RuN$_3$O$_3$I (space group P6$_3$mc), at the lattice parameters of RuN$_3$O$_3$Br / HSE06+D3 / calculated minimum direct energy gap: 1.807 eV
C4H9NO2S (space group P-1) / HSE06+D3 / calculated minimum direct energy gap: 5.909 eV
TlRbLi2TeSe (space group Pm) / HSE06 / calculated minimum direct energy gap: 2.235 eV
Tl$_2$CuAuI$_6$ (space group I4/mmm), at the lattice parameters of Cs$_2$CuAuI$_6$ / HSE06 / calculated minimum direct energy gap: 1.531 eV
C$_6$H$_6$N$_4$O$_2$ (space group P$\bar{1}$), pressurized to 6 GPa / HSE06+D3 / calculated minimum direct energy gap: 3.764 eV
Al$_2$NbVO$_8$ (space group Pmma), (001)-plane biaxial strain: +2.4% / r2SCAN / calculated minimum direct energy gap: 3.260 eV
Na2TlAsO4 (space group I-42m) / HSE06 / calculated minimum direct energy gap: 4.516 eV / direction-averaged hole mass m$_h$ (harmonic mean): 1.090 m_0
anti-La2O3-type magnesium nitride, (11$\bar{2}$0)-plane biaxial strain: -3% / TM / calculated minimum direct energy gap: 1.899 eV; vs measured: unstrained Mg3N2 (anti-bixbyite, Ia-3): band gap = 2.8 eV